Relaxed structures from a DFT study of these cases:
- a Si dangling bond (backed by three N) with As in place of the Si near the interface of Si3N4 on the polar faces of GaN
- a Si dangling bond (backed by three N) near the interface of Si3N4 on the polar faces of GaN

They can include metastable forms and reference structures, such as a clean host or a free molecule. Learned potentials proposed many of the starting structures, and made any amorphous part.

A periodic cell (AsGa75H20N146Si49, charge +2), relaxed in HSE06:
291
Lattice="11.4786 0 0 -0.4415 11.4701 0 -0.2932 -0.2245 23.9293" pbc="T T T"
H 7.207 10.319 0.026
N 10.161 1.217 0.435
N 0.05 6.599 0.509
N 9.143 4.392 0.62
N 3.241 5.71 0.747
N 6.963 1.983 0.789
N 0.768 3.576 0.837
N 5.889 5.072 0.765
N 2.19 8.838 0.812
N 10.532 9.613 0.776
N 4.298 11.091 0.786
N 1.686 0.403 0.864
N 3.783 2.664 0.854
N 8.28 7.365 0.884
N 5.258 8.095 0.985
N 7.409 10.42 1.008
Ga 8.714 2.5 1.24
Ga 7.746 5.558 1.307
Ga 1.802 7.014 1.284
Ga 10.117 7.819 1.335
Ga 9.232 10.963 1.319
Ga 0.399 1.659 1.362
Ga 5.655 3.203 1.36
Ga 10.908 4.856 1.4
Ga 0.828 10.153 1.396
Ga 6.523 0.291 1.468
Ga 3.361 0.86 1.51
Ga 2.573 4.03 1.495
Ga 3.913 9.366 1.53
Ga 7.017 8.639 1.586
Ga 4.803 6.36 1.73
N 8.785 2.498 3.248
N 0.354 1.733 3.33
N 5.636 3.264 3.343
N 10.949 4.823 3.312
N 7.832 5.542 3.281
N 1.724 7.048 3.265
N 10.102 7.83 3.289
N 9.219 10.932 3.291
N 6.525 0.196 3.408
N 3.464 0.943 3.433
N 2.564 4.023 3.401
N 3.905 9.371 3.437
N 0.812 10.099 3.359
N 7 8.615 3.48
N 4.782 6.337 3.57
Ga 9.178 4.274 3.946
Ga 1.669 0.434 4.005
Ga 10.082 1.236 3.988
Ga 6.999 2.001 3.955
Ga 3.9 2.733 4.04
Ga 0.782 3.502 3.996
Ga -0.051 6.588 3.982
Ga 8.34 7.308 3.996
Ga 2.12 8.842 4.018
Ga 10.521 9.633 3.976
Ga 7.459 10.435 4.022
Ga 6.117 5.003 4.051
Ga 2.985 5.795 4.077
Ga 5.238 8.136 4.137
Ga 4.341 11.165 4.089
N 10.088 1.224 5.946
N 7 1.988 5.924
N 0.807 3.507 5.942
N 9.206 4.278 5.901
N -0.058 6.58 5.928
N 8.34 7.333 5.938
N 10.524 9.641 5.928
N 1.682 0.45 5.964
N 3.896 2.745 5.98
N 6.118 5.025 5.977
N 3.007 5.799 5.995
N 5.23 8.107 6.042
N 2.128 8.86 5.961
N 7.454 10.415 5.964
N 4.34 11.159 6.017
Ga 6.561 0.21 6.612
Ga 3.44 0.965 6.634
Ga 0.373 1.728 6.624
Ga 8.759 2.496 6.577
Ga 5.67 3.237 6.608
Ga 2.566 4.01 6.627
Ga 10.973 4.788 6.574
Ga 7.888 5.55 6.573
Ga 4.788 6.298 6.62
Ga 1.698 7.087 6.62
Ga 10.101 7.868 6.587
Ga 7.019 8.626 6.595
Ga 3.885 9.375 6.64
Ga 0.804 10.142 6.621
Ga 9.217 10.912 6.612
N 8.761 2.499 8.529
N 10.994 4.791 8.527
N 7.884 5.565 8.504
N 1.717 7.089 8.549
N 10.112 7.899 8.537
N 7.006 8.628 8.531
N 6.551 0.195 8.568
N 3.448 0.967 8.584
N 0.391 1.729 8.592
N 5.668 3.235 8.553
N 2.579 4.015 8.572
N 4.792 6.287 8.558
N 3.891 9.359 8.57
N 0.819 10.146 8.588
N 9.218 10.91 8.569
Ga 9.21 4.3 9.126
Ga -0.056 6.598 9.14
Ga 8.342 7.353 9.126
Ga 5.24 8.083 9.148
Ga 10.089 1.23 9.19
Ga 6.999 1.979 9.192
Ga 3.9 2.747 9.229
Ga 0.832 3.514 9.243
Ga 6.134 5.016 9.164
Ga 3.017 5.799 9.208
Ga 2.133 8.861 9.232
Ga 7.448 10.4 9.195
Ga 4.323 11.145 9.19
Ga 1.707 0.442 9.282
Ga 10.548 9.676 9.276
N 8.354 7.379 11.04
N 10.072 1.246 11.131
N 9.209 4.341 11.05
N 6.152 4.984 11.114
N -0.052 6.636 11.058
N 5.256 8.047 11.085
N 4.289 11.094 11.127
N 7.003 1.962 11.161
N 3.905 2.756 11.183
N 0.838 3.531 11.239
N 3.016 5.803 11.154
N 2.152 8.834 11.186
N 7.436 10.398 11.165
N 1.724 0.429 11.263
N 10.561 9.742 11.311
Ga 10.97 4.868 11.647
Ga 6.485 0.16 11.726
Ga 8.784 2.566 11.694
Ga 7.883 5.624 11.713
Ga 4.809 6.251 11.708
Ga 10.101 7.898 11.73
Ga 7.01 8.589 11.705
Ga 3.939 9.281 11.745
Ga 0.36 1.714 11.845
Ga 5.678 3.217 11.768
Ga 1.684 7.052 11.812
Ga 3.495 0.962 11.871
Ga 2.616 4.053 11.924
Ga 9.139 11.002 11.851
Ga 0.933 10.108 11.999
H 0.22 1.525 13.392
H 3.748 1.116 13.458
N 8.96 2.955 13.548
N 6.128 0.025 13.571
N 10.813 5.201 13.582
N 8.1 5.779 13.63
N 5.036 6.097 13.609
N 10.014 7.818 13.631
N 6.999 8.286 13.601
N 1.421 7.125 13.741
N 4.072 8.675 13.747
N 2.98 4.271 13.813
N 9.043 0.006 13.942
N 5.604 3.134 13.888
H 0.004 4.539 13.995
N 1.585 9.814 13.965
H 6.577 3.395 14.088
Si 9.171 4.577 14.069
Si 8.417 7.418 14.143
H 4.28 9.612 14.12
Si 5.512 7.609 14.189
Si -0.201 6.835 14.252
H 0.486 2.67 14.446
Si 4.583 4.646 14.358
Si 2.398 8.337 14.476
H 9.343 10.98 14.482
Si 5.658 1.36 14.593
Si 6.986 11.187 14.633
Si 8.866 1.72 14.707
N 0.586 3.404 15.152
N 7.294 1.384 15.312
Si 2.202 3.914 15.274
Si 0.922 10.602 15.255
N 1.553 0.81 15.523
N 9.231 4.332 15.736
N 10.701 10.655 15.678
N 4.706 0.514 15.943
N 10.128 1.844 15.903
N 3.386 2.754 15.884
N 5.709 7.654 15.905
N 8.492 7.866 15.854
N 6.615 10.184 15.946
N -0.352 6.789 16.007
Si 10.639 3.466 16.15
N 4.739 4.831 16.103
N 2.82 8.036 16.179
Si -0.076 0.812 16.275
Si 3.047 1.182 16.289
H 9.09 5.129 16.339
N 1.981 5.235 16.441
Si 7.058 8.588 16.433
Si 9.846 7.601 16.872
Si 4.396 7.942 16.894
N 1.312 10.04 16.902
Si 5.298 10.868 16.922
Si 4.568 3.346 16.984
H 6.495 2.087 17.167
Si 3.483 5.404 17.209
Si 0.505 5.745 17.152
Si -0.34 10.21 17.297
N 4.256 9.587 17.523
N 11.083 4.208 17.602
Si 2.523 9.162 17.596
N 5.711 2.345 17.778
H 6.806 6.14 17.756
N 2.643 1.345 17.948
N 10.336 8.918 17.932
N -0.128 0.324 18.003
N 9.434 6.449 18.057
N 4.089 6.71 18.107
N 6.836 0.116 18.209
N 3.573 4.011 18.24
N 7.084 8.759 18.156
H 2.051 0.626 18.335
H 8.771 2.114 18.529
N 0.609 6.722 18.6
Si 7.94 6.027 18.686
Si 7.367 10.346 18.889
Si 2.744 2.714 18.956
Si 10.012 3.888 18.99
N 9.614 2.2 19.091
N 8.29 4.423 19.144
Si 5.842 1.224 19.178
N 2.121 8.837 19.336
Si 10.344 0.68 19.39
Si 10.567 6.492 19.367
N 8.977 10.657 19.485
Si 10.118 9.286 19.624
Si 6.508 8.104 19.711
Si 4.246 6.313 19.821
Si 1.591 7.264 19.934
N 4.989 -0.103 19.994
N 1.401 3.018 20.005
N 3.958 2.262 20.091
N 10.9 4.934 20.064
N 7.502 6.808 20.203
Si 7.102 4.172 20.344
N 5.391 4.946 20.256
N 2.562 5.866 20.28
N 9.894 7.759 20.304
N 4.9 7.917 20.29
N 6.641 9.727 20.326
N 6.356 2.592 20.378
N 2.151 0.315 20.495
Si 1.115 4.642 20.598
N -0.019 9.872 20.591
Si 1.721 10.05 20.572
Si 3.78 0.705 20.817
Si 4.789 9.703 20.828
Si 4.846 3.443 20.907
Si 1.098 1.562 21.031
N 10.966 0.916 21.089
H -0.387 10.681 21.102
Si 8.693 7.336 21.445
N 0.686 7.337 21.546
H 0.143 8.2 21.509
N 3.137 9.88 21.681
Si 7.265 10.057 21.922
N 7.545 4.11 21.96
N 8.371 0.245 22.163
N 0.789 4.794 22.314
N 9.538 5.994 22.344
N 8.179 8.687 22.31
N 4.072 3.669 22.422
N 5.53 10.127 22.418
N 4.079 0.937 22.484
Si 9.819 1.216 22.5
N 10.173 2.98 22.528
H 7.602 0.75 22.619
N 1.563 2.179 22.568
Si -0.176 6.2 22.622
Si 9.024 4.318 22.77
Si 0.36 3.317 23.046
Si 4.054 10.811 22.973
Si 3.247 2.28 23.092
As 4.344 5.289 23.232
H 1.967 8.673 23.724
H 10.178 9.383 23.686
H 7.942 7.376 23.815
H 4.985 7.846 23.896
